Calculated properties

Formula; Symmetry; Case; Functional; Result
rhombohedral ordered LaSb0.5As0.5; R-3m; -; rMS-RPBEl; density of states within about 0.2 eV of the Fermi energy 0.118 states/eV per atom
tetragonal MnKSe2; I-4m2; -; r2SCAN; "density of states within about 0.2 eV of the Fermi energy 0.404 states/eV per atom; average band velocity magnitude at EF 3.563 10⁵ m/s; spin polarization P close to the Fermi level 100 %; max. atomic spin moment ms 4.060 μB"
cubic PtV; Pm-3m; -; HSE06; "density of states within about 0.2 eV of the Fermi energy 0.772 states/eV per atom; max. atomic spin moment ms 2.328 μB"
orthorhombic SnSi2; Imma; -2.25% biaxial strain in the (001) plane; r2SCAN; "density of states within about 0.2 eV of the Fermi energy 0.123 states/eV per atom; strain energy 9.701 meV/atom; mean in-plane stress (negative in compression) -2.756 GPa"